First-principles data

r2SCAN predicts that Li$_{2}$B$_{2}$S$_{5}$ (space group Cmcm, #63) has a highest phonon frequency of 972 cm-1, a mean phonon frequency of 347 cm-1, a Debye temperature of the mean phonon frequency of 665 K, a widest phonon gap of 338 cm-1, a zero point energy of 64.4 meV/atom and an isochoric specific heat at 298 K of 0.890 J/(g K).

r2SCAN+rVV10 predicts that AgLaSrS$_{3}$ (space group Pnma, #62) has a highest phonon frequency of 290 cm-1, a mean phonon frequency of 159 cm-1, a Debye temperature of the mean phonon frequency of 304 K, a widest phonon gap of 12 cm-1, a zero point energy of 29.5 meV/atom and an isochoric specific heat at 298 K of 0.328 J/(g K).

r2SCAN+U+rVV10 predicts that alpha-VO$_{5}$S has a highest phonon frequency of 1239 cm-1, a highest longitudinal phonon frequency at gamma of 1235 cm-1, a mean phonon frequency of 520 cm-1, a Debye temperature of the mean phonon frequency of 998 K, a widest phonon gap of 219 cm-1 and a zero point energy of 96.7 meV/atom.

r2SCAN gives Zn$_{2}$CaSrF$_{8}$ (space group I-4, #82) a highest phonon frequency of 512 cm-1, a highest longitudinal phonon frequency at gamma of 512 cm-1, a mean phonon frequency of 243 cm-1, a Debye temperature of the mean phonon frequency of 467 K, a widest phonon gap of 29 cm-1 and a zero point energy of 45.2 meV/atom.

r2SCAN predicts that BiTlP$_{2}$S$_{6}$ (space group P2$_{1}$, #4) has a highest phonon frequency of 658 cm-1, a highest longitudinal phonon frequency at gamma of 658 cm-1, a mean phonon frequency of 228 cm-1, a Debye temperature of the mean phonon frequency of 438 K, a widest phonon gap of 76 cm-1 and a zero point energy of 42.5 meV/atom.

r2SCAN predicts that BaGdO3 (space group Imma) (remark: has imaginary modes; may be too low, without LO-TO splitting) has a highest phonon frequency of 568 cm-1.

r2SCAN predicts that α-CdSO4 (space group #31) has a highest phonon frequency of 1231 cm-1, a highest longitudinal phonon frequency at gamma of 1230 cm-1, a mean phonon frequency of 469 cm-1, a Debye temperature of the mean phonon frequency of 901 K, a widest phonon gap of 314 cm-1 and a zero point energy of 87.3 meV/atom.

r2SCAN gives RaAc2PtO5 (space group P4/mbm) a highest phonon frequency of 661 cm-1, a mean phonon frequency of 241 cm-1, a Debye temperature of the mean phonon frequency of 463 K, a widest phonon gap of 113 cm-1, a zero point energy of 44.9 meV/atom and an isochoric specific heat at 298 K of 0.203 J/(g K).

r2SCAN predicts that RbBe$_{2}$BO$_{3}$F$_{2}$ (space group R32, #155) has a highest phonon frequency of 1414 cm-1, a highest longitudinal phonon frequency at gamma of 1397 cm-1, a mean phonon frequency of 521 cm-1, a Debye temperature of the mean phonon frequency of 1000 K, a widest phonon gap of 238 cm-1 and a zero point energy of 97.0 meV/atom.

r2SCAN+U predicts that MnAgO$_{2}$ (space group C2/m, #12) has a highest phonon frequency of 674 cm-1, a highest longitudinal phonon frequency at gamma of 673 cm-1, a mean phonon frequency of 318 cm-1, a Debye temperature of the mean phonon frequency of 609 K, a widest phonon gap of 0 cm-1 and a zero point energy of 59.1 meV/atom.

r2SCAN gives Ta$_{4}$PbO$_{11}$ (space group R32, #155) a highest phonon frequency of 898 cm-1, a mean phonon frequency of 360 cm-1, a Debye temperature of the mean phonon frequency of 690 K, a widest phonon gap of 14 cm-1, a zero point energy of 66.9 meV/atom and an isochoric specific heat at 298 K of 0.274 J/(g K).

r2SCAN gives PtNi$_{3}$Si$_{4}$ (space group P2$_{1}$/m, #11) a highest phonon frequency of 434 cm-1, a mean phonon frequency of 245 cm-1, a Debye temperature of the mean phonon frequency of 470 K, a widest phonon gap of 12 cm-1, a zero point energy of 45.6 meV/atom and an isochoric specific heat at 298 K of 0.363 J/(g K).

r2SCAN predicts that KMoSbO5 (space group P21/c) has a highest phonon frequency of 962 cm-1, a highest longitudinal phonon frequency at gamma of 962 cm-1, a mean phonon frequency of 330 cm-1, a Debye temperature of the mean phonon frequency of 633 K, a widest phonon gap of 80 cm-1 and a zero point energy of 61.4 meV/atom.

r2SCAN gives PbZr3O4F6 (space group Fm-3m) a highest phonon frequency of 675 cm-1, a mean phonon frequency of 316 cm-1, a Debye temperature of the mean phonon frequency of 606 K, a widest phonon gap of 33 cm-1, a zero point energy of 58.8 meV/atom and an isochoric specific heat at 298 K of 0.428 J/(g K).

r2SCAN gives ScKHBP$_{2}$O$_{9}$ (space group P-1, #2) a highest phonon frequency of 3697 cm-1, a highest longitudinal phonon frequency at gamma of 3697 cm-1, a mean phonon frequency of 601 cm-1, a Debye temperature of the mean phonon frequency of 1152 K, a widest phonon gap of 2398 cm-1 and a zero point energy of 111.7 meV/atom.

r2SCAN gives RbC$_{4}$O$_{2}$N$_{2}$H$_{3}$S (space group C2/m, #12) a highest phonon frequency of 3222 cm-1, a highest longitudinal phonon frequency at gamma of 3222 cm-1, a mean phonon frequency of 887 cm-1, a Debye temperature of the mean phonon frequency of 1701 K, a widest phonon gap of 1344 cm-1 and a zero point energy of 164.9 meV/atom.

r2SCAN+rVV10 gives WSeS (space group P-3m1) a highest phonon frequency of 425 cm-1, a mean phonon frequency of 236 cm-1, a Debye temperature of the mean phonon frequency of 453 K, a widest phonon gap of 42 cm-1, a zero point energy of 43.9 meV/atom and an isochoric specific heat at 298 K of 0.225 J/(g K).

r2SCAN gives ScBiO$_{3}$ (space group C2/c, #15) a highest phonon frequency of 662 cm-1, a mean phonon frequency of 307 cm-1, a Debye temperature of the mean phonon frequency of 588 K, a widest phonon gap of 30 cm-1, a zero point energy of 57.0 meV/atom and an isochoric specific heat at 298 K of 0.335 J/(g K).

r2SCAN+rVV10 predicts that C6H10EuN3O11P2 (space group #15) has a highest phonon frequency of 3407 cm-1, a highest longitudinal phonon frequency at gamma of 3407 cm-1, a mean phonon frequency of 950 cm-1, a Debye temperature of the mean phonon frequency of 1823 K, a widest phonon gap of 1316 cm-1 and a zero point energy of 176.7 meV/atom.

r2SCAN predicts that ThCr2Si2-type Co$_{2}$LaP$_{2}$ has a highest phonon frequency of 386 cm-1, a mean phonon frequency of 231 cm-1, a Debye temperature of the mean phonon frequency of 442 K, a widest phonon gap of 83 cm-1, a zero point energy of 42.9 meV/atom and an isochoric specific heat at 298 K of 0.347 J/(g K).

r2SCAN+rVV10 predicts that HgTl$_{2}$SiSe$_{4}$ (space group I-42m, #121) has a highest phonon frequency of 415 cm-1 and a highest longitudinal phonon frequency at gamma of 415 cm-1.

r2SCAN+rVV10 gives UO2F2 (space group R-3m) a highest phonon frequency of 1054 cm-1 and a highest longitudinal phonon frequency at gamma of 1054 cm-1.

r2SCAN+rVV10 gives Sr3TaAs3O (space group Pnma) a highest phonon frequency of 695 cm-1, a highest longitudinal phonon frequency at gamma of 695 cm-1, a mean phonon frequency of 174 cm-1, a Debye temperature of the mean phonon frequency of 333 K, a widest phonon gap of 308 cm-1 and a zero point energy of 32.3 meV/atom.

r2SCAN+U predicts that WV$_{2}$O$_{6}$ (space group P4$_{2}$/mnm, #136) has a highest phonon frequency of 843 cm-1, a mean phonon frequency of 381 cm-1, a Debye temperature of the mean phonon frequency of 730 K, a widest phonon gap of 71 cm-1, a zero point energy of 70.8 meV/atom and an isochoric specific heat at 298 K of 0.439 J/(g K).